DFT results

isolated slab with 6 metal-atom layers built from bulk P21/c HfO2 in the (001) orientation, (2×1) surface supercell, unpassivated, 2 Nd_Hf + 1 V_O per 53 Å², dopants in the top cation layer
functional: r2SCAN on r2SCAN+rVV10 geometries
remark: the same calculation in r2SCAN+rVV10 missed its lab check; includes a lasting rearrangement of the host; the doped film is only metastable with the dopants in the middle
segregation energy relative to the film midplane, with E_seg < 0 meaning segregation is favourable: -1.512 eV per Nd